{"compound": "Σ11 (113)[1-10] symmetric tilt grain boundary in L1₂ Al3Sc with Co at the Al site", "system": "solute coverage of 0.9 nm⁻²", "method": "r²SCAN + Landauer transport", "remark": "this method missed its lab check on pure metals' clean boundaries; the solute hardly binds there; the solute's site lies off the boundary plane; what a magnetic solute adds depends strongly on the functional; the functionals differ on the solute's moment; may not be converged", "RA_↑ [fΩ m²]": 3.53, "spin-down areal resistance [fΩ m²]": 3.55}